Within r2SCAN+rVV10, a single Mn adatom on Ru(0001), with a full layer of H in fcc hollows (unreacted with the surface) (remark: this method missed its lab check; rests on an intact structure that is metastable against reacting with the surface) is found to have a binding energy against the free atom (positive if bound) of 2.62 eV.
Within rev-vdW-DF2, a single Fe adatom on bare rutile TiO2(110) (unreacted with the surface) (remark: the same calculation in r2SCAN+rVV10 missed its lab check; depends on the slab's thickness) is found to have a binding energy against the free atom (positive if bound) of 2.89 eV.
Within DFT-PBEsol, one adsorbed Mg atom on the bare (110) surface of GaAs (prior to any reaction with the substrate) (remark: the same calculation in r2SCAN+rVV10 missed its lab check) is found to have a binding energy against the free atom (positive if bound) of 1.52 eV.
In/1T-HfS₂ monolayer (single adatom) (prior to any reaction with the substrate) was studied in DFT-PBEsol (remark: the same calculation in r2SCAN+rVV10 missed its lab check), where its binding energy against the free atom (positive if bound) equals 2.51 eV.
Within RPBE, single Nb adatom, θ-TaN(0001) with full NH coverage in place of the next N (prior to any reaction with the substrate) (remark: the same calculation in r2SCAN+rVV10 missed its lab check; rests on an intact structure that is metastable against reacting with the surface; an idealized termination) is found to have a binding energy against the free atom (positive if bound) of 4.41 eV.
a single zinc adatom on the silicon (100)-(2×1) surface with one hydrogen atom bonded to every dimer atom (prior to any reaction with the substrate) was studied in HSE06+D3(BJ)//r2SCAN+rVV10 (remark: the same calculation in r2SCAN+rVV10 missed its lab check), where its binding energy against the free atom (positive if bound) equals 0.44 eV.
an isolated Mo adatom on clean m-ZrO₂(1̄11) (prior to any reaction with the substrate) was studied in rev-vdW-DF2 (remark: the same calculation in r2SCAN+rVV10 missed its lab check; rests on an intact structure that is metastable against reacting with the surface), where its binding energy against the free atom (positive if bound) equals 1.92 eV.
Within r2SCAN+rVV10, a single Fe adatom on bare AlN(10-10) (unreacted with the surface) (remark: this method missed its lab check) is found to have a binding energy against the free atom (positive if bound) of 2.73 eV.
Sn/1T-PtSe₂ monolayer (single adatom) (prior to any reaction with the substrate) was studied in rev-vdW-DF2 (remark: the same calculation in r2SCAN+rVV10 missed its lab check; the program warned about an electronic state), where its binding energy against the free atom (positive if bound) equals 1.84 eV.
Within RPBE, one adsorbed Mn atom on the bare (110) surface of RuO₂ (prior to any reaction with the substrate) (remark: the same calculation in r2SCAN+rVV10 missed its lab check; the slab's magnetism may be an artefact) is found to have a binding energy against the free atom (positive if bound) of 3.15 eV.
Within RPBE, an adsorbed Fe monomer on TiN(111) precovered with one monolayer of O in the positions of the next N atoms (prior to any reaction with the substrate) (remark: the same calculation in r2SCAN+rVV10 missed its lab check; an idealized termination) is found to have a binding energy against the free atom (positive if bound) of 2.30 eV.
a single Ta atom adsorbed on the pristine β-Si₃N₄(0001) surface (prior to any reaction with the substrate) was studied in HSE06+D3(BJ)//r2SCAN+rVV10 (remark: the same calculation in r2SCAN+rVV10 missed its lab check; the intact adatom is only metastable; the surface is metastable, as it has a lower form), where its binding energy against the free atom (positive if bound) equals 8.21 eV.
a single Sn adatom on bare ZrN(100) (unreacted with the surface) was studied in r2SCAN+rVV10 (remark: this method missed its lab check), where its binding energy against the free atom (positive if bound) equals 3.89 eV.
a single Rh adatom on α-cristobalite SiO2(101) with 4.9 NH2 per nm² (prior to any reaction with the substrate) was studied in HSE06+D3(BJ)//r2SCAN+rVV10 (remark: the same calculation in r2SCAN+rVV10 missed its lab check; the surface is metastable, as it has a lower form), where its binding energy against the free atom (positive if bound) equals 2.00 eV.
Within DFT-PBEsol, a single Bi adatom on the uncovered wurtzite ZnO(101̄0) surface (prior to any reaction with the substrate) (remark: the same calculation in r2SCAN+rVV10 missed its lab check) is found to have a binding energy against the free atom (positive if bound) of 1.65 eV.
Within DFT-PBEsol, a single adatom of Al on a one-layer-thick MoSe₂ sheet (prior to any reaction with the substrate) (remark: the same calculation in r2SCAN+rVV10 missed its lab check) is found to have a binding energy against the free atom (positive if bound) of 1.55 eV.